{"compound": "non-crystalline InGaZnO4", "system": "O atom (bonded to 2 Ga and 1 Zn; 3.48 Å from the defect) at an O vacancy holding one H (charge -1; as H on metal; the missing O was bonded to 1 Ga and 2 Zn; nearest metals Ga at 1.8 Å, Zn at 2.1 Å, In at 2.5 Å, Zn at 3.0 Å and Zn at 3.4 Å)", "method": "r2SCAN", "remark": "such values missed their lab check; a learned potential made the glass; metals trap two of the electrons, and in HSE06 such forms are almost never as stable as charge +1; includes a lasting rearrangement of the glass", "quadrupole coupling C_Q of ¹⁷O [MHz]": 5.07, "field-gradient asymmetry η": 0.69}